gaseous MoCpMe(CO)3 (name: tricarbonyl(cyclopentadienyl)(methyl)molybdenum) was studied in binary-encounter-Bethe (BEB) theory on Hartree-Fock orbitals with an ωB97M-V threshold (remark: not checked against measurements; Hartree-Fock's electronic state may differ from DFT's), where its Maxwellian EII rate coefficient at kT_e = 2 eV equals 1e-15 m³/s, its Maxwellian EII rate coefficient at kT_e = 3 eV equals 6.3e-15 m³/s, its Maxwellian EII rate coefficient at kT_e = 5 eV equals 3.5e-14 m³/s and its Maxwellian EII rate coefficient at kT_e = 10 eV equals 1.7e-13 m³/s.
gaseous CoCl2(NH2) (name: amidodichlorocobalt) was studied in binary-encounter-Bethe (BEB) theory on Hartree-Fock orbitals with an ωB97M-V threshold (remark: not checked against measurements; Hartree-Fock's electronic state may differ from DFT's), where its Maxwellian EII rate coefficient at kT_e = 2 eV equals 1.6e-16 m³/s, its Maxwellian EII rate coefficient at kT_e = 3 eV equals 1.6e-15 m³/s, its Maxwellian EII rate coefficient at kT_e = 5 eV equals 1.3e-14 m³/s and its Maxwellian EII rate coefficient at kT_e = 10 eV equals 7.2e-14 m³/s.
Within binary-encounter-Bethe (BEB) theory on Hartree-Fock orbitals with an ωB97M-V threshold, gaseous SiH3CH2SiH2Me (name: 1,3-disilabutane) (remark: not checked against measurements) is found to have a Maxwellian EII rate coefficient at kT_e = 2 eV of 2.2e-16 m³/s, a Maxwellian EII rate coefficient at kT_e = 3 eV of 2.3e-15 m³/s, a Maxwellian EII rate coefficient at kT_e = 5 eV of 1.7e-14 m³/s and a Maxwellian EII rate coefficient at kT_e = 10 eV of 9.5e-14 m³/s.
gaseous BeF (name: beryllium monofluoride) was studied in binary-encounter-Bethe (BEB) theory on Hartree-Fock orbitals with an ωB97M-V threshold (remark: not checked against measurements), where its Maxwellian EII rate coefficient at kT_e = 2 eV equals 1.7e-16 m³/s, its Maxwellian EII rate coefficient at kT_e = 3 eV equals 1e-15 m³/s, its Maxwellian EII rate coefficient at kT_e = 5 eV equals 5.1e-15 m³/s and its Maxwellian EII rate coefficient at kT_e = 10 eV equals 2.2e-14 m³/s.
gaseous TiCl2(OMe)2 (name: dichlorodimethoxotitanium) was studied in binary-encounter-Bethe (BEB) theory on Hartree-Fock orbitals with an ωB97M-V threshold (remark: not checked against measurements; Hartree-Fock's electronic state may differ from DFT's), where its Maxwellian EII rate coefficient at kT_e = 2 eV equals 2.1e-16 m³/s, its Maxwellian EII rate coefficient at kT_e = 3 eV equals 2.2e-15 m³/s, its Maxwellian EII rate coefficient at kT_e = 5 eV equals 1.8e-14 m³/s and its Maxwellian EII rate coefficient at kT_e = 10 eV equals 1e-13 m³/s.
Within binary-encounter-Bethe (BEB) theory on Hartree-Fock orbitals with an ωB97M-V threshold, gaseous AsHPh (name: hydrido(phenyl)arsenic) (remark: not checked against measurements) is found to have a Maxwellian EII rate coefficient at kT_e = 2 eV of 7.4e-16 m³/s, a Maxwellian EII rate coefficient at kT_e = 3 eV of 4.8e-15 m³/s, a Maxwellian EII rate coefficient at kT_e = 5 eV of 2.7e-14 m³/s and a Maxwellian EII rate coefficient at kT_e = 10 eV of 1.2e-13 m³/s.
gaseous RuMeF2 (name: difluoro(methyl)ruthenium) was studied in binary-encounter-Bethe (BEB) theory on Hartree-Fock orbitals with an ωB97M-V threshold (remark: not checked against measurements; Hartree-Fock's electronic state may differ from DFT's), where its Maxwellian EII rate coefficient at kT_e = 2 eV equals 8.2e-17 m³/s, its Maxwellian EII rate coefficient at kT_e = 3 eV equals 8.5e-16 m³/s, its Maxwellian EII rate coefficient at kT_e = 5 eV equals 7.1e-15 m³/s and its Maxwellian EII rate coefficient at kT_e = 10 eV equals 4.6e-14 m³/s.
gaseous YCl3(NHMe2) (name: trichloro(dimethylamine)yttrium) was studied in binary-encounter-Bethe (BEB) theory on Hartree-Fock orbitals with an ωB97M-V threshold (remark: not checked against measurements; Hartree-Fock's electronic state may differ from DFT's), where its Maxwellian EII rate coefficient at kT_e = 2 eV equals 3.4e-16 m³/s, its Maxwellian EII rate coefficient at kT_e = 3 eV equals 3.4e-15 m³/s, its Maxwellian EII rate coefficient at kT_e = 5 eV equals 2.5e-14 m³/s and its Maxwellian EII rate coefficient at kT_e = 10 eV equals 1.4e-13 m³/s.